Computed values

Formula & Case & Functional & Mean 2D Young's modulus [N/m] \\
\hline
gallium monosulfide & nanosheet & PBEsol & 77.45 \\
KF & sheet & r2SCAN & 35.18 \\
Bi2Se2Te & nanosheet & PBEsol & 55.28 \\
ZrS2 & sheet & PBEsol & 75.48 \\
ordered AlSe0.5S0.5 & nanosheet & MACE-MPA-0 (machine-learned potential) & 71.02 \\
zirconium(IV) telluride & nanosheet & PET-OMat-S (machine-learned potential) & 39.21 \\
vanadium(IV) selenide & nanosheet & MACE-MPA-0 (machine-learned potential) & 75.07 \\
indium(II) telluride & nanosheet & PBE+D4 & 44.17 \\
diantimony trisulfide & nanosheet & SevenNet-0 (machine-learned potential) & 33.54 \\
Ge2Sb2S5 & nanosheet & r2SCAN & 146.0 \\
BiSbSe3 & sheet & PBE & 62.85 \\
tungsten(IV) sulfide & nanosheet & PBE & 144.8 \\
germanium & nanosheet & PBEsol & 52.91 \\
Ga2In2SeTe5 & sheet & PBEsol & 54.17 \\
tungsten(IV) telluride & nanosheet & PBE & 87.36 \\
antimony(III) iodide & nanosheet & PBE & 10.85 \\